Computed values

amorphous InGaZnO4, Zn atom (bonded to 4 O; 3.91 Å from the defect) at an O vacancy (charge +2; the missing O was bonded to 2 Ga and 1 Zn; nearest metals Zn at 1.8 Å, Ga at 2.2 Å, Ga at 2.3 Å, Zn at 2.9 Å and Zn at 3.4 Å) / HSE06 on r2SCAN geometries (remark: such values missed their lab check; a learned potential made the glass) / ⁶⁷Zn NQCC (C_Q): 21.4 MHz